DFT results

r²SCAN+rVV10 gives Si dangling-bond defect of the Si_2O≡Si type near the interface of Al₂O₃ on Si(001) (0.6 Å into the Si from interface 2, the lower (001) face of Si against Al2O3, total charge 0, reaction: Si• + HF → Si-F + H) (remark: one path at one site in one model; the released atom ends up bonded, not free; an end point may not be fully relaxed; the path dips below its start; not checked against measurements) a relative energy of the initial state (zero: separated neutral dangling bond and HF gas molecule) of -0.41 eV.
HISS gives a threefold-coordinated Ge with a dangling bond, bonded to two Ge and one Si, near the interface of SiO₂ on strain-relaxed Si₀.₂₅Ge₀.₇₅(001) (0.5 Å into the Si0.25Ge0.75 from interface 2, total charge 0, reaction: Ge• + HF → Ge-F + H) (remark: one path at one site in one model; the released atom ends up bonded, not free; not checked against measurements) a relative energy of the initial state (zero: separated neutral dangling bond and HF gas molecule) of 0.00 eV, a transition-state energy relative to the isolated neutral dangling bond and gas-phase HF of 1.41 eV and a FS energy referenced to the separated reactants, neutral dangling bond and gas-phase HF of -0.18 eV.
HISS gives a Si-centred dangling bond with O₂Si back-bonds near the interface of SiO₂ grown on Si(111) (1.4 Å into the amorphous SiO2 from interface 1, total charge 0, reaction: Si• + HF → Si-F + H) (remark: one path at one site in one model; the released atom ends up bonded, not free; not checked against measurements) a relative energy of the initial state (zero: separated neutral dangling bond and HF gas molecule) of -0.06 eV and a transition-state energy relative to the isolated neutral dangling bond and gas-phase HF of 0.18 eV.
r²SCAN+rVV10 gives a Si dangling bond back-bonded to three C atoms near the interface of SiO₂ on the polar faces of 4H-SiC (model 3) (0.6 Å into the 4H-SiC from interface 1, the Si face, (0001), of 4H-SiC against SiO2, total charge 0, reaction: Si• + HF → Si-F + H) (remark: one path at one site in one model; the released atom ends up bonded, not free; not checked against measurements) a relative energy of the initial state (zero: separated neutral dangling bond and HF gas molecule) of -0.42 eV, a transition-state energy relative to the isolated neutral dangling bond and gas-phase HF of 0.61 eV and a FS energy referenced to the separated reactants, neutral dangling bond and gas-phase HF of -3.10 eV.